When gaseous Ni(PH3) (name: (phosphine)nickel) is calculated with CCSD(T)//ωB97X-D3(BJ) (remark: not checked against measurements; a large triples correction), the adiabatic electron affinity (anion is a weakly bound complex of fragments) is 0.08 eV.
We ran ωB97M-V//ωB97X-D3(BJ) on gaseous MnCp(CO)(NH3) (name: ammine(carbonyl)(cyclopentadienyl)manganese) (remark: not checked against measurements; a ground state's spin is unsure; spin-contaminated) and found that its adiabatic electron affinity (anion is a weakly bound complex of fragments) is 0.25 eV.
When gaseous W(CO)4(NCMe) (name: (acetonitrile)tetracarbonyltungsten) is calculated with B2GP-PLYP-D3(BJ)//ωB97X-D3(BJ) (remark: not checked against measurements; the ion may have a lower form), the adiabatic EA is 1.55 eV.
When gaseous AgO (name: silver monoxide) is calculated with B2GP-PLYP-D3(BJ)//ωB97X-D3(BJ) (remark: this method's mean absolute error is over its lab check's limit), the adiabatic EA is 1.26 eV.
We ran ωB97M-V//ωB97X-D3(BJ) on gaseous TaO(OH) (name: hydroxooxotantalum) (remark: not checked against measurements; spin-contaminated; lacks much of the ion's spin-orbit lowering) and found that its adiabatic EA is 1.20 eV.
When gaseous SnF4(C2H4) (name: (ethylene)tetrafluorotin) is calculated with r²SCAN-D4//ωB97X-D3(BJ) (remark: not checked against measurements; another form is lower in this method), the adiabatic electron affinity (anion is a weakly bound complex of fragments) is 2.24 eV and the vertical detachment energy (VDE) of the anion as a loosely bound fragment complex is 3.83 eV.
When gaseous TaF5(NCMe) (name: (acetonitrile)pentafluorotantalum) is calculated with r²SCAN-D4//ωB97X-D3(BJ) (remark: not checked against measurements; the ion may have a lower form), the adiabatic EA is 1.32 eV.
When gaseous InCl3(CO) (name: carbonyltrichloroindium) is calculated with r²SCAN-D4//ωB97X-D3(BJ) (remark: not checked against measurements; another form is lower in this method), the adiabatic electron affinity (anion is a weakly bound complex of fragments) is 2.23 eV and the vertical detachment energy (VDE) of the anion as a loosely bound fragment complex is 3.48 eV.